First-principles data

Compound & System & Method & Remark & Isotropic ²⁷Al hyperfine coupling a [MHz] & Axial ²⁷Al hyperfine coupling b (A∥ = a + 2b) [MHz] \\
\hline
alpha-aluminum(III) oxide & Rh(Al), charge -2, spin 1, about C3 symmetry, nucleus: Al with 6 O at 1.81 to 2.08 Å, 2.75 Å from the atom with the most spin, mean of 3 alike & r2SCAN on HSE06 geometries & the isotropic part lacks core polarization & -2.45 & 0.79 \\
aluminium nitride & Vac(N)-B(Al), charge +2, spin 1/2, about Cs symmetry, nucleus: Al with 3 N at 1.84 to 1.85 Å, with the most spin, mean of 2 alike & DD-PBE0 on HSE06 geometries & the isotropic part lacks core polarization & 97.0 & 16.2 \\